DFT results

RuCu2Al3 [P4/mmm, tetragonal]
functional: DFT (PBEsol)
remark: without LO-TO splitting
top zone-centre optical mode: 394 1/cm

KBaHgSb [F-43m, cubic]
functional: PET-OMat-S (machine-learned potential)
VRH shear modulus G: 14.43 GPa
Hill-averaged Young's modulus: 35.33 GPa
C11: 39.63 GPa
C12: 12.17 GPa
C44: 14.92 GPa
Poisson's ratio (Voigt–Reuss–Hill average): 0.224

Mg6In2Ga [P-62m]
functional: r2SCAN meta-GGA
DOS near EF (about ±0.2 eV): 0.326 states/eV per atom

(010) Mg2SSe surface [Pmmn, orthorhombic], 21.3 Å thick
functional: DFT-LDA
remark: doubtful: it includes the strain energy of another functional's geometry
specific surface energy: 0.59 J/m2

NbTi2Mo2S10 [Cm, monoclinic], neutral vacant Ti site (Va_Ti) (site 2 of 2), 30 atoms per supercell
functional: HSE12s
remark: doubtful: the cell, or its vacuum, may be too small for this result
DOS near EF (about ±0.4 eV): 0.242 states/eV per atom

CrSnS2 [P-1, triclinic], N on the S site (N_S), 1 out of 16
functional: PBEsol+DMFT
maximum long-time d-shell magnetic moment in the paramagnetic phase: 2.105 μB
largest unscreened (instantaneous) d-shell local moment: 2.649 μB

MgLaZnIn2 [I-4m2, tetragonal]
functional: BLYP
remark: doubtful: it includes the strain energy of another functional's geometry
ΔEf: -0.32 eV atom⁻¹

Hf2Nb2CN2 [Imm2, orthorhombic]
functional: PET-OMat-S (machine-learned potential)
lowest q = 0 optical phonon frequency ν_opt (minus sign if imaginary): 132.2 1/cm

Ba2Ag4Zn3Ga [C222, orthorhombic], Pt on the Ag site (Pt_Ag) (site 1 of 3), 1 out of 12
functional: DFT (PBEsol)
DOS near EF (about ±0.4 eV): 0.495 states/eV per atom

Ba3NiSb2O9 [P-3m1, trigonal]
functional: r2SCAN+rVV10
largest local spin magnetic moment μ_spin: 1.710 μB

Mo2NbVSe8 [Pmm2, orthorhombic]
functional: rev-vdW-DF2
remark: doubtful: it includes the strain energy of another functional's geometry
ΔH_mix relative to MoVSe4 (Pmma) and MoNbSe4 (Pmma): 2.310 meV/atom

(10-10) MgGdAg surface [P-62m, hexagonal], 13.2 Å thick
functional: LDA (VWN)
remark: not the ground state; doubtful: it includes the strain energy of another functional's geometry
specific surface energy: 1.23 J/m2